DFT results

Compound & Space group & Method & Result & experiment \\
\hline
SnCaCs$_2$Cl$_6$ & Fm$\bar{3}$m & r2SCAN+rVV10 & mass density 3.25 g/cm3; energy relative to the most stable decomposition products 30 meV atom⁻¹; cohesive energy (E$_{coh}$) 3.69 eV per atom & - \\
PbSnO$_4$H$_4$ & C2 & r2SCAN+rVV10 & mass density 5.36 g/cm3; energy relative to the most stable decomposition products 100 meV atom⁻¹; cohesive energy (E$_{coh}$) 3.86 eV per atom & - \\
Sc$_2$SbCl$_2$ & P$\bar{3}$m1 & r2SCAN+rVV10 & mass density 3.87 g/cm3; cohesive energy (E$_{coh}$) 4.53 eV per atom; DOS at E$_F$ 0.405 per eV per atom & - \\
Na2ZnSnS4 & I-4 & r2SCAN & mass density 3.03 g/cm3; energy relative to the most stable decomposition products 28 meV atom⁻¹; cohesive energy (E$_{coh}$) 3.33 eV per atom & - \\
cubic ZnLiSb & - & r2SCAN & mass density 5.28 g/cm3; energy relative to the most stable decomposition products -48 meV atom⁻¹; cohesive energy (E$_{coh}$) 2.32 eV per atom & ZnLiSb (GaGeLi type, P63mc): density = 5.222 g/cm³ \\
calcite-type AlBO$_3$ & - & r2SCAN & mass density 3.60 g/cm3; energy relative to the most stable decomposition products 1 meV atom⁻¹; cohesive energy (E$_{coh}$) 6.62 eV per atom & - \\
Li2F & R-3m & r2SCAN+rVV10 & mass density 1.55 g/cm3; cohesive energy (E$_{coh}$) 3.38 eV per atom; DOS at E$_F$ 0.122 per eV per atom & - \\
Rh$_3$LaB$_2$ & P6/mmm & r2SCAN & mass density 9.52 g/cm3; energy relative to the most stable decomposition products 20 meV atom⁻¹; cohesive energy (E$_{coh}$) 6.16 eV per atom; DOS at E$_F$ 0.48 per eV per atom & - \\